Simulation summary

* Heusler TiCo2Al, Nb substitutional on Al, 12.5% Nb substitution: r²SCAN density of states within about 0.4 eV of the Fermi level 0.340 states/eV per atom, spin polarisation near the Fermi level 87.55 %, net spin moment of the cell 10 μB, largest spin moment on one atom 0.986 μB
* La2FeCo3As2N2 (Cm): GGA-PBEsol density of states within about 0.4 eV of the Fermi level 0.815 states/eV per atom, spin polarisation near the Fermi level 0.51 %, largest spin moment on one atom 0.720 μB, energy of mixing from LaCo2AsN and LaFe2AsN in the Cmcm structure 0.830 meV/atom
* Y3NiAl3 (P-1), Co substituting for Ni, 1 in 4: r²SCAN density of states within about 0.4 eV of the Fermi level 0.774 states/eV per atom
* Co2PtNi2Al5 (P4mm), neutral antisite Al on the Ni sublattice (site 1 of 2), 40-atom supercell: GGA-PBEsol density of states within about 0.4 eV of the Fermi level 0.452 states/eV per atom
* La2Au3AgAl4 (P-4m2), neutral vacant La site, 30-atom supercell: HSE density of states within about 0.4 eV of the Fermi level 0.425 states/eV per atom
* alpha-stannous oxide, Te substitutional on Sn, sublattice concentration 1/16: mBEEF density of states within about 0.4 eV of the Fermi level 0.055 states/eV per atom
* perovskite LiNiH3, neutral vacant Ni site, 40-atom supercell: M11-L density of states within about 0.4 eV of the Fermi level 0.144 states/eV per atom
* MAX-phase Zr2InN, Se substitutional on N, sublattice concentration 1/8: r²SCAN+D3(BJ) density of states within about 0.4 eV of the Fermi level 0.401 states/eV per atom
* La2Cu4Zn3In (P-4m2): WC density of states within about 0.4 eV of the Fermi level 0.672 states/eV per atom
* Ti2NbCN2 (I4/mmm), neutral vacant C site, 30-atom supercell: OFR2 density of states within about 0.4 eV of the Fermi level 0.409 states/eV per atom
* Pd7GaAs2 (I4/mmm), Si substitutional on Ga, sublattice concentration 1/5: GGA-PBEsol density of states within about 0.4 eV of the Fermi level 0.355 states/eV per atom
* ZrTe2 (C2/m): vdW-DF3-opt2 density of states within about 0.4 eV of the Fermi level 0.375 states/eV per atom
* Sc8MgZn3Ga4 (Pm-3m): GGA-PBEsol density of states within about 0.4 eV of the Fermi level 0.655 states/eV per atom, energy of mixing from Sc2ZnGa and Sc2MgGa in the Fm-3m structure -0.011 meV/atom
* Au3Cu13 (Amm2): GGA-PBEsol density of states within about 0.4 eV of the Fermi level 0.295 states/eV per atom
* V6RhSi (Pm-3): optB86b-vdW density of states within about 0.4 eV of the Fermi level 1.163 states/eV per atom
* Sr2Pt4Zn3Ga (C222), Al substituting for Zn (4-fold site), 1 in 9: HSE03 density of states within about 0.4 eV of the Fermi level 0.305 states/eV per atom